Sc3In2N5 (Immm), (010) surface, 6.8 Å film; rev-vdW-DF2 (remark: doubtful: it includes the strain energy of another functional's geometry); specific surface energy: 1.23 J m-2
NbVN2 (P-6m2), (11-20) surface, 7.2 Å film; DFT (PBE); specific surface energy: 2.77 J m-2
Li2GeO3 (Cmc21), (110) surface, 9.5 Å film; DFT (PBE) (remark: doubtful: it includes the strain energy of another functional's geometry); specific surface energy: 0.84 J m-2
ScInO3 (R-3), (11-20) surface, 10.7 Å film; DFT-LDA; specific surface energy: 1.65 J m-2
MgZnO₂ (R3̄m), (112̄0)-oriented surface, thickness t = 6.0 Å; DFT (PBE) (remark: doubtful: it includes the strain energy of another functional's geometry); specific surface energy: 1.74 J m-2
InGaN₂ (R3̄m), (010)-oriented surface, thickness t = 4.8 Å; DFT (PBEsol) (remark: doubtful: it includes the strain energy of another functional's geometry); specific surface energy: 1.88 J m-2
orthorhombic ZnGeN₂ (Pna2₁), (100)-oriented surface, thickness t = 8.3 Å; PET-OMAD-S (machine-learned potential); specific surface energy: 1.67 J m-2
tetragonal LaC₂ (I4/mmm), (001)-oriented surface, thickness t = 9.8 Å; PET-OMAD-S (machine-learned potential); specific surface energy: 0.77 J m-2
BeHgZnTe₃ (Cm), (010)-oriented surface, thickness t = 6.4 Å; PW91 (remark: doubtful: it includes the strain energy of another functional's geometry); specific surface energy: 0.22 J m-2
CaI₂ (Pnnm), (001)-oriented surface, thickness t = 6.8 Å; DFT (PBEsol); specific surface energy: 0.31 J m-2
NbW₂ (Fmmm), (010)-oriented surface, thickness t = 4.5 Å; MACE-MPA-0 (machine-learned potential); specific surface energy: 2.76 J m-2
zincblende AlN, (110)-oriented surface, thickness t = 6.2 Å; DFT (r2SCAN); specific surface energy: 2.52 J m-2
In2GaSbAs2 (P3m1), (11-20) surface, 6.6 Å film; DFT (PBE); specific surface energy: 0.47 J m-2
YNi₂Ge₂ (I4/mmm), (100)-oriented surface, thickness t = 4.1 Å; MACE-MPA-0 (machine-learned potential); specific surface energy: 1.33 J m-2
half-Heusler NbFeSb, (110)-oriented surface, thickness t = 4.2 Å; MACE-MPA-0+D3(BJ) (machine-learned potential); specific surface energy: 2.28 J m-2
VO₂(R), (100)-oriented surface, thickness t = 4.5 Å; MACE-MPA-0 (machine-learned potential); specific surface energy: 0.83 J m-2
Li₂AgIn (F4̄3m), (110)-oriented surface, thickness t = 11.5 Å; DFT (r2SCAN) (remark: doubtful: it includes the strain energy of another functional's geometry); specific surface energy: 0.84 J m-2
CoFe (Cmmm), (010) surface, 11.9 Å film; MACE-MPA-0 (machine-learned potential); specific surface energy: 2.35 J m-2
Ge₂ScSbTe₅ (Cm), (010)-oriented surface, thickness t = 8.9 Å; DFT (PBE) (remark: doubtful: it includes the strain energy of another functional's geometry); specific surface energy: 0.18 J m-2
B1 RbF, (001)-oriented surface, thickness t = 17.2 Å; PBE+D3(BJ) (remark: doubtful: it includes the strain energy of another functional's geometry); specific surface energy: 0.27 J m-2
GaAlAs2 (Pmn21), (100) surface, 4.1 Å film; PET-OMat-S (machine-learned potential); specific surface energy: 0.49 J m-2
SnO2 (P3221), (0001) surface, 8.3 Å film; DFT (PBE); specific surface energy: 0.57 J m-2
anatase-type ZrO₂, (110)-oriented surface, thickness t = 4.2 Å; DFT-LDA; specific surface energy: 2.02 J m-2; vs lab value: ZrO2 (phase not stated): mean surface energy = 0.6 J/m²
PdNiSi2 (P21/m), (001) surface, 17.5 Å film; rev-vdW-DF2 (remark: doubtful: it includes the strain energy of another functional's geometry); specific surface energy: 1.93 J m-2